| Formula | Space group | Case | Theory | Calculated electronic band gap [eV] | experiment |
|---|---|---|---|---|---|
| zinc-blende CdTe | F-43m | - | PBEsol+D3 | 0.60 | band gap 1.44 eV (298 K) |
| zincblende SiGe | - | at a pressure of 1.5 GPa | GW (G0W0 from PBE) | 0.99 | Si0.5Ge0.5 (alloy, amorphous): optical gap 1.45 eV (film, hydrogenated a-Si,Ge:H, about 50 at.% Ge, glow discharge, Tauc plot) |
| rock-salt SrO | Fm-3m | -3% biaxial strain in the (001) plane | DFT (PBEsol) | 3.06 | unstrained SrO (Fm-3m): band gap 5.77 eV |
| tetragonal AlBN₂ | P4̄m2 | (001) in-plane biaxial strain of +1.5% | GW (G0W0 from PBE) | 4.40 | - |